DFT results

When rhombohedral Y2Te2Se (R-3m, rhombohedral) is calculated with r2SCAN+rVV10, the density ρ is 5.33 g/cm3, the decomposition energy ΔE_d (compound minus competing phases) is 101 meV per atom and the cohesive energy (E_coh) is 5.03 eV/atom.
We ran r2SCAN+rVV10 on NbBO4 (I41/a) and found that its density ρ is 5.71 g/cm3, its decomposition energy ΔE_d (compound minus competing phases) is 184 meV per atom and its cohesive energy (E_coh) is 6.75 eV/atom. Experiment gives NbBO4 (zircon type, I41/amd) a density of 5.27 g/cm³ (X-ray density).
We ran r2SCAN meta-GGA on Nd2Ru4Si3P (P4mm) and found that its density ρ is 7.89 g/cm3, its decomposition energy ΔE_d (compound minus competing phases) is -30 meV per atom and its N(E_F) is 0.40 per eV per atom.
We ran GGA-PBE on half-Heusler IrZrSb and found that its density ρ is 10.47 g/cm3, its decomposition energy ΔE_d (compound minus competing phases) is -275 meV per atom and its cohesive energy (E_coh) is 6.36 eV/atom.
We ran r2SCAN+rVV10 on tetragonal W4TbNa5O16 (I4_1/a, tetragonal) and found that its density ρ is 5.80 g/cm3 and its decomposition energy ΔE_d (compound minus competing phases) is 1 meV per atom.
When cubic BiLiCs2F6 (Fm-3m, cubic) is calculated with r2SCAN+rVV10, the density ρ is 5.76 g/cm3 and the cohesive energy (E_coh) is 4.01 eV/atom.
We ran r2SCAN meta-GGA on Zr4RuRh (I422) and found that its density ρ is 7.81 g/cm3, its decomposition energy ΔE_d (compound minus competing phases) is 46 meV per atom, its cohesive energy (E_coh) is 6.24 eV/atom and its N(E_F) is 0.89 per eV per atom.
When tetragonal Mo2KO6 (P4/m, tetragonal) is calculated with r2SCAN+U, the density ρ is 4.67 g/cm3, the decomposition energy ΔE_d (compound minus competing phases) is 34 meV per atom and the N(E_F) is 0.12 per eV per atom.
We ran r2SCAN+U on triclinic Ni3Si8O19 (P1, triclinic) and found that its density ρ is 2.71 g/cm3 and its decomposition energy ΔE_d (compound minus competing phases) is 91 meV per atom.
When La6PdI10 (P-1) is calculated with r2SCAN+rVV10, the density ρ is 5.19 g/cm3, the decomposition energy ΔE_d (compound minus competing phases) is 44 meV per atom and the cohesive energy (E_coh) is 4.12 eV/atom.
We ran r2SCAN meta-GGA on Ni3(BO3)2 (Pnnm) and found that its density ρ is 4.90 g/cm3, its decomposition energy ΔE_d (compound minus competing phases) is -9 meV per atom and its cohesive energy (E_coh) is 5.76 eV/atom.
We ran r2SCAN meta-GGA on orthorhombic Ba5GeO3 (Cmcm, orthorhombic) and found that its density ρ is 5.61 g/cm3, its decomposition energy ΔE_d (compound minus competing phases) is 117 meV per atom, its cohesive energy (E_coh) is 4.46 eV/atom and its N(E_F) is 0.24 per eV per atom.
We ran r2SCAN meta-GGA on cubic Ca2TlRbF6 (Fm-3m, cubic) and found that its density ρ is 4.57 g/cm3, its decomposition energy ΔE_d (compound minus competing phases) is 21 meV per atom and its cohesive energy (E_coh) is 4.72 eV/atom.
When monoclinic Pt4NiCo (C2/m, monoclinic) is calculated with r2SCAN meta-GGA, the density ρ is 17.68 g/cm3, the decomposition energy ΔE_d (compound minus competing phases) is 56 meV per atom, the cohesive energy (E_coh) is 5.43 eV/atom and the N(E_F) is 0.91 per eV per atom.
When Ruddlesden–Popper Ti2Sr3O7 (I4/mmm, tetragonal) is calculated with r2SCAN meta-GGA, the density ρ is 5.05 g/cm3 and the decomposition energy ΔE_d (compound minus competing phases) is -2 meV per atom.
When Li11BiO8 (P-1) is calculated with r2SCAN meta-GGA, the density ρ is 3.64 g/cm3, the decomposition energy ΔE_d (compound minus competing phases) is 32 meV per atom and the cohesive energy (E_coh) is 3.96 eV/atom.
We ran r2SCAN meta-GGA on hexagonal AgMg5 (P6_3/mmc, hexagonal) and found that its density ρ is 2.95 g/cm3, its decomposition energy ΔE_d (compound minus competing phases) is 68 meV per atom, its cohesive energy (E_coh) is 1.93 eV/atom and its N(E_F) is 0.43 per eV per atom.
When trigonal Bi2BaO6 (P-31m, trigonal) is calculated with r2SCAN meta-GGA, the density ρ is 6.87 g/cm3, the decomposition energy ΔE_d (compound minus competing phases) is -10 meV per atom and the cohesive energy (E_coh) is 4.12 eV/atom.
When monoclinic Re3S2I2Br3 (C2/m, monoclinic) is calculated with GGA-PBE, the density ρ is 4.07 g/cm3, the decomposition energy ΔE_d (compound minus competing phases) is -71 meV per atom and the cohesive energy (E_coh) is 4.10 eV/atom.
When rhombohedral MoMnN2 (R3m, rhombohedral) is calculated with r2SCAN meta-GGA, the density ρ is 7.42 g/cm3 and the cohesive energy (E_coh) is 5.25 eV/atom.
We ran r2SCAN meta-GGA on orthorhombic BiAuK2 (Cmcm, orthorhombic) and found that its density ρ is 5.67 g/cm3, its decomposition energy ΔE_d (compound minus competing phases) is -29 meV per atom and its cohesive energy (E_coh) is 2.38 eV/atom.
We ran GGA-PBEsol on monoclinic SnAcN (C2/m, monoclinic) and found that its density ρ is 8.31 g/cm3 and its N(E_F) is 0.15 per eV per atom.
We ran r2SCAN+U on hexagonal MnCsF3 and found that its density ρ is 4.79 g/cm3 and its decomposition energy ΔE_d (compound minus competing phases) is -17 meV per atom.
We ran r2SCAN meta-GGA on RbErBeO3 (P63/mmc) and found that its density ρ is 6.10 g/cm3 and its decomposition energy ΔE_d (compound minus competing phases) is 83 meV per atom.
When V5W2Os (Amm2) is calculated with r2SCAN meta-GGA, the density ρ is 11.88 g/cm3, the cohesive energy (E_coh) is 6.05 eV/atom and the N(E_F) is 0.99 per eV per atom.
We ran rev-vdW-DF2 on monoclinic MoKCl4 (C2, monoclinic) and found that its density ρ is 3.03 g/cm3 and its decomposition energy ΔE_d (compound minus competing phases) is 40 meV per atom.
When baddeleyite-type NbON (P21/c) is calculated with r2SCAN meta-GGA, the density ρ is 6.35 g/cm3, the decomposition energy ΔE_d (compound minus competing phases) is -68 meV per atom and the cohesive energy (E_coh) is 6.68 eV/atom.
When orthorhombic SnCs2O3 (Cmcm, orthorhombic) is calculated with r2SCAN meta-GGA, the density ρ is 5.60 g/cm3, the decomposition energy ΔE_d (compound minus competing phases) is -51 meV per atom and the cohesive energy (E_coh) is 3.94 eV/atom.
When monoclinic V3Li5O8 (C2, monoclinic) is calculated with r2SCAN+U, the density ρ is 3.82 g/cm3 and the decomposition energy ΔE_d (compound minus competing phases) is 35 meV per atom.
We ran r2SCAN meta-GGA on CaLu2HfO6 (Pmn21) (no spin) and found that its density ρ is 9.32 g/cm3 and its cohesive energy (E_coh) is 7.00 eV/atom.
We ran GGA-PBE on hexagonal LaTe (P6_3/mmc, hexagonal) and found that its density ρ is 6.41 g/cm3, its decomposition energy ΔE_d (compound minus competing phases) is 19 meV per atom, its cohesive energy (E_coh) is 4.90 eV/atom and its N(E_F) is 0.49 per eV per atom. Experimentally, LaTe (cubic, Fm-3m) has a density of 6.68 g/cm³ (theoretical density).
When orthorhombic CuBS2 (Pna2_1, orthorhombic) is calculated with r2SCAN meta-GGA, the density ρ is 4.07 g/cm3, the decomposition energy ΔE_d (compound minus competing phases) is -12 meV per atom and the cohesive energy (E_coh) is 4.44 eV/atom.